DFT results

CuInZrS3 [P21/m] was studied in r2SCAN meta-GGA, where its rms vibrational amplitude of copper along a single axis at T = 0 K equals 0.051 angstrom, its rms vibrational amplitude of indium along a single axis at T = 0 K equals 0.062 angstrom, its rms vibrational amplitude of zirconium along a single axis at T = 0 K equals 0.040 angstrom and its rms vibrational amplitude of sulfur along a single axis at T = 0 K equals 0.052 angstrom.
Within r2SCAN meta-GGA, Sc6Rh7Al16 [#225] is found to have an rms vibrational amplitude of scandium along a single axis at T = 0 K of 0.049 angstrom, an rms vibrational amplitude of rhodium along a single axis at T = 0 K of 0.037 angstrom and an rms vibrational amplitude of aluminum along a single axis at T = 0 K of 0.050 angstrom.
B2 potassium fluoride was studied in r2SCAN meta-GGA, where its rms vibrational amplitude of potassium along a single axis at T = 0 K equals 0.061 angstrom and its rms vibrational amplitude of fluorine along a single axis at T = 0 K equals 0.072 angstrom.
cubic gadolinium oxide was studied in r2SCAN meta-GGA, where its rms vibrational amplitude of gadolinium along a single axis at T = 0 K equals 0.030 angstrom and its rms vibrational amplitude of oxygen along a single axis at T = 0 K equals 0.056 angstrom.
Sc2(SeO3)(SeO4)(TeO3) [#14] was studied in r2SCAN meta-GGA, where its rms vibrational amplitude of scandium along a single axis at T = 0 K equals 0.044 angstrom, its rms vibrational amplitude of tellurium along a single axis at T = 0 K equals 0.035 angstrom, its rms vibrational amplitude of selenium along a single axis at T = 0 K equals 0.039 angstrom and its rms vibrational amplitude of oxygen along a single axis at T = 0 K equals 0.065 angstrom.
Within r²SCAN+rVV10, Nb2PS10 [#18] is found to have an rms vibrational amplitude of niobium along a single axis at T = 0 K of 0.037 angstrom, an rms vibrational amplitude of phosphorus along a single axis at T = 0 K of 0.049 angstrom and an rms vibrational amplitude of sulfur along a single axis at T = 0 K of 0.056 angstrom.
Within r²SCAN+rVV10, V3MoS8 [#8] is found to have an rms vibrational amplitude of vanadium along a single axis at T = 0 K of 0.040 angstrom, an rms vibrational amplitude of molybdenum along a single axis at T = 0 K of 0.034 angstrom and an rms vibrational amplitude of sulfur along a single axis at T = 0 K of 0.047 angstrom.
Within r²SCAN+U+rVV10, Rb3Mn2Cl7 [#139] is found to have an rms vibrational amplitude of rubidium along a single axis at T = 0 K of 0.058 angstrom, an rms vibrational amplitude of manganese along a single axis at T = 0 K of 0.049 angstrom and an rms vibrational amplitude of chlorine along a single axis at T = 0 K of 0.067 angstrom.